According to RPBE, ZrSc4N5 (Immm) has a DFT-RPBE adsorption energy E_ads of N of 0.98 eV.
At the RPBE level, a (010)-oriented surface of Au2Ge (Cmmm) shows a DFT-RPBE adsorption energy E_ads of N of 1.72 eV.
At the RPBE level, a (102)-oriented surface of CoYPO (P4/nmm) shows a DFT-RPBE adsorption energy E_ads of N of 0.08 eV.
At the RPBE level, OsRu2CeB2 (Cmmm) shows a DFT-RPBE adsorption energy E_ads of N of -1.13 eV.
According to RPBE, a (210)-oriented surface of CoNbB2 (Pnma) has a DFT-RPBE adsorption energy E_ads of N of -1.02 eV.
At the RPBE level, a (130)-oriented surface of AlHf3N (Cmcm) shows a DFT-RPBE adsorption energy E_ads of N of -2.45 eV.
According to RPBE, the (11-21) surface of ZrCoGa (P-62m) has a DFT-RPBE adsorption energy E_ads of N of -1.13 eV.
According to RPBE, a (10-10)-oriented surface of Sc6As2S (P-62m) has a DFT-RPBE adsorption energy E_ads of N of -2.77 eV.
At the RPBE level, a (101)-oriented surface of CoScSi (Pnma) shows a DFT-RPBE adsorption energy E_ads of N of -0.86 eV.
At the RPBE level, a (010)-oriented surface of CrB-type scandium monosilicide (Cmcm) shows a DFT-RPBE adsorption energy E_ads of N of -0.55 eV.
At the RPBE level, a (20-1)-oriented surface of ordered MoAs1.5P0.5 (Cm) shows a DFT-RPBE adsorption energy E_ads of N of 0.55 eV.
According to RPBE, a (100)-oriented surface of Nb3Ho2Si4 (P2_1/c) has a DFT-RPBE adsorption energy E_ads of N of -0.97 eV.
At the RPBE level, a (101)-oriented surface of CuPr3Si2 (Pnma) shows a DFT-RPBE adsorption energy E_ads of N of -1.77 eV.
According to RPBE, antiperovskite PbSr3O has a DFT-RPBE adsorption energy E_ads of N of 0.57 eV.
According to RPBE, a (100)-oriented surface of GaY4Se3 (Pm-3m) has a DFT-RPBE adsorption energy E_ads of N of -0.10 eV.
According to RPBE, a (201)-oriented surface of RhScSb (Pnma) (slab: large) has a DFT-RPBE adsorption energy E_ads of N of -1.51 eV, a DFT-RPBE adsorption energy E_ads of O of -2.35 eV and a nitrogen adsorption energy minus oxygen adsorption energy calculated with the RPBE functional of 0.841 eV.
According to RPBE, a (101)-oriented surface of RuTmP (Pnma) has a DFT-RPBE adsorption energy E_ads of N of -0.62 eV.
At the RPBE level, a (110)-oriented surface of quaternary Heusler AlCoFeTi shows a DFT-RPBE adsorption energy E_ads of N of -1.67 eV.
According to RPBE, a (0001)-oriented surface of ZnCuBa2 (P6_3/mmc) has a DFT-RPBE adsorption energy E_ads of N of -0.28 eV.
At the RPBE level, a (111)-oriented surface of Sc2SbS (Pnma) shows a DFT-RPBE adsorption energy E_ads of N of -0.77 eV.
According to RPBE, a (0001)-oriented surface of IrRu3 (P6_3/mmc) has a DFT-RPBE adsorption energy E_ads of N of -0.48 eV.
At the RPBE level, a (110)-oriented surface of Ni2Hf (I4/mmm) shows a DFT-RPBE adsorption energy E_ads of N of -1.10 eV.
At the RPBE level, a (011)-oriented surface of Co6Ge2B (Amm2) (slab: large) shows a DFT-RPBE adsorption energy E_ads of N of -0.27 eV, a DFT-RPBE adsorption energy E_ads of O of -0.03 eV and a nitrogen adsorption energy minus oxygen adsorption energy calculated with the RPBE functional of -0.249 eV.
According to RPBE, the (201) surface of Ti4C3 (Cmmm) has a DFT-RPBE adsorption energy E_ads of N of -3.04 eV.